formula & case & method & remark & zero-point energy correction to the forward activation energy, with hydrogen [eV] & zero-point energy correction to the forward activation energy, with deuterium [eV] & zero-point energy correction to the reverse barrier for hydrogen [eV] & zero-point vibrational energy correction to the reverse activation barrier, deuterium isotope [eV] & zero-point energy of the products minus that of the reactants, with hydrogen [eV] & ΔZPE of reaction for D [eV] \\
\hline
SiO2 on Si0.75Ge0.25(110) strained to Si & Si dangling bond (backed by three Si, a centre of the Pb family) near the interface, 0.9 Å into the Si0.75Ge0.25 from interface 1, total charge 0, reaction: Si-H → bare Si + H in a nearby bond & DFT (r2SCAN) & one path at one site in one model; only H's modes are counted; the same calculation in HSE06 missed its lab check & -0.057 & -0.040 & -0.058 & -0.041 & 0.001 & 0.001 \\